We ran r²SCAN+U on MgNiPuO6 (C2/c) and found that its electron effective mass is 3.90 electron masses. When the yttrium nickel antimonide YNi2Sb (#194) is calculated with DFT (r2SCAN), the calculated band gap is 0.00 eV. We ran r²SCAN+rVV10 on C4H10N2O10Zn (C2/c) and found that its elastic constant (C46) is 2.9 GPa. We ran r²SCAN+rVV10 on C20H28N2O4 (#2) and found that its mean Bader charge (C) is 0.16 e, its mean Bader charge (H) is 0.15 e, its mean Bader charge (O) is -1.28 e and its mean Bader charge (N) is -1.20 e. We ran DFT (r2SCAN) on La2ScAl (P21/m) and found that its bulk modulus is 42 GPa. We ran DFT (r2SCAN) on Zr4C2Te (#166) and found that its density is 6.81 g/cm³. When Rh2SeSBr2 (#8) is calculated with r²SCAN+rVV10, the volume is 21.9 Å³ per atom. We ran r²SCAN with spin–orbit coupling on Sc4SrSi5O17 (#11) and found that its valence spin splitting is 0.00 meV, its valence spin splitting coefficient α is 0.00 eV Å, its conduction spin splitting is 0.00 meV and its conduction spin splitting coefficient α is 0.00 eV Å. When intermetallic TiNiRh2 (#123) is calculated with DFT (r2SCAN), the volume is 13.1 Å³ per atom. When intermetallic TmZn5 (#194) is calculated with DFT (r2SCAN), the formation energy is -0.31 eV per atom. We ran DFT (r2SCAN) on the titanium germanide Ti5Ge4 (#62) and found that its shear modulus is 86.3 GPa, its Young's modulus is 214 GPa, its Poisson ratio is 0.24, its density is 6.12 g/cm³, its hydrostatic bulk modulus is 138 GPa and its universal anisotropy index is 0.08. We ran DFT (r2SCAN) on CeNi2B2C (I4/mmm) and found that its plasma frequency is 4.23 eV, its rms Fermi velocity is 3.44 ×10⁵ m/s, its resistivity times mean free path is 10.1 ×10⁻¹⁶ Ω m², its lowest plasma frequency is 3.96 eV, its highest plasma frequency is 4.35 eV and its resistivity times mean free path along best axis is 9.44 ×10⁻¹⁶ Ω m². When LiBrF6 (#12) is calculated with r²SCAN+rVV10 shifted to the HSE06 gap, the refractive index at long wavelengths is 1.80, the electronic permittivity is 3.24, the refractive index at 589 nm is 1.85, the birefringence at long wavelengths is 0.056, the birefringence at 589 nm is 0.059 and the Abbe number is 21. We ran DFT (r2SCAN) on the lithium copper titanium selenide LiCu3TiSe4 (#215) and found that its electron density of states mass is 3.4 m_e, its effective density of conduction states at 300 K is 1.5e+20 per cm³, its distance to the next conduction band is 0.34 eV, its hole mass is 0.83 m_e, its hole density of states mass is 1.8 m_e and its effective density of valence states at 300 K is 6.2e+19 per cm³. When Mn4NiAl5 (P4/mmm) is calculated with DFT (r2SCAN), the states at the Fermi level is 0.38 per eV per atom. When intermetallic Ba3In4Bi4 (#71) is calculated with r²SCAN+rVV10, the resistivity times mean free path along worst axis is 77.7 ×10⁻¹⁶ Ω m². When LaMgAu2Ga2 (P-3m1) is calculated with DFT (r2SCAN), the wavelength (dip in reflectance) is 390 nm and the reflectance (dip in reflectance) is 46 %. We ran r²SCAN+rVV10 on the yttrium manganese indium selenide YMnInSe3 (#63) and found that its magnetic moment is 0.00 μB per atom. When Mg17CuZn11 (Cm) is calculated with DFT (r2SCAN), the electrons per atom (filled shells, Cu 3d) is 9.8, the band centre from the Fermi level (filled shells, Cu 3d) is -3.32 eV, the electrons per atom (filled shells, Zn 3d) is 10 and the band centre from the Fermi level (filled shells, Zn 3d) is -7.68 eV. We ran r²SCAN with spin–orbit coupling on C3H8O6P2Zn (#14) and found that its valence spin splitting is 0.00 meV, its valence spin splitting coefficient α is 0.00 eV Å, its conduction spin splitting is 0.00 meV and its conduction spin splitting coefficient α is 0.00 eV Å. We ran DFT (r2SCAN) on the sodium barium zirconium fluoride NaBaZr2F11 (#88) and found that its mean Bader basin volume (Na) is 8.7 Å³, its mean Bader basin volume (Ba) is 23.6 Å³, its mean Bader basin volume (Zr) is 9.3 Å³ and its mean Bader basin volume (F) is 13.5 Å³. When intermetallic Nb4Mo3Rh (#47) is calculated with DFT (r2SCAN), the resistivity times mean free path along worst axis is 13.6 ×10⁻¹⁶ Ω m². When the strontium rhodium tin antimonide SrRh2SnSb (#129) is calculated with DFT (r2SCAN), the formation energy is -0.75 eV per atom. We ran DFT (r2SCAN) on the zirconium aluminum carbide ZrAl4C4 (#164) and found that its absorption of a small sphere in water (400 to 700 nm) is 10 μm²/μm³ and its absorption of a small sphere in water (700 to 1350 nm) is 4.2 μm²/μm³. When intermetallic BaCa2Ag9 (#166) is calculated with DFT (r2SCAN), the unscreened plasma energy of free electrons is 3.92 eV, the least unscreened plasma energy over polarisations is 3.59 eV, the lowest plasmon is 8.09 eV, the plasmonic quality −ε1/ε2 at 633 nm is 2.2, the sunlight absorbed by an opaque piece is 22 % and the daylight through a 10 nm film is 51 %. When the strontium vanadium molybdenum oxide Sr2VMoO6 (#67) is calculated with r²SCAN+U, the quadrupole coupling size (V) is 7.30 MHz, the highest NQR line (V) is 1.56 MHz, the field gradient Vzz (Mo) is -9.49 ×10²¹ V/m², the field gradient's asymmetry (Mo) is 0.05, the quadrupole coupling size (Mo) is 5.05 MHz and the highest NQR line (Mo) is 1.51 MHz. When Li2KPS4 (#121) is calculated with hybrid DFT (HSE06), the calculated band gap is 3.53 eV. We ran DFT (r2SCAN) on intermetallic Ca8PdAu5 (#82) and found that its mean Bader charge (Ca) is 1.36 e, its mean Bader charge (Pd) is -1.91 e and its mean Bader charge (Au) is -1.79 e. We ran DFT (r2SCAN) on YAgZn (C2/m) and found that its states at the Fermi level is 0.65 per eV per atom. When intermetallic Y2Rh3PtIn2 (#156) is calculated with DFT (r2SCAN), the absorption of a small sphere in water (400 to 700 nm) is 19 μm²/μm³ and the absorption of a small sphere in water (700 to 1350 nm) is 5.2 μm²/μm³. When the barium platinum bismuth antimonide BaPt2BiSb (#11) is calculated with r²SCAN+rVV10, the mean Bader basin volume (Ba) is 25.7 Å³, the mean Bader basin volume (Pt) is 25.4 Å³, the mean Bader basin volume (Bi) is 25.6 Å³ and the mean Bader basin volume (Sb) is 23.2 Å³. We ran r²SCAN+rVV10 on Fr6At2Br3 (C2/m) and found that its states at Fermi level with spin-orbit coupling is 0.19 per eV per atom.